PBEsol predicts that the H-decorated Σ5 (310)[001] symmetric tilt grain boundary in bcc W (areal solute density 1.26 atoms/nm²) (remark: the same calculation in r2SCAN missed its lab check) has a minimum segregation energy over all sites, relative to the most stable bulk W site (negative if bound) of -1.08 eV.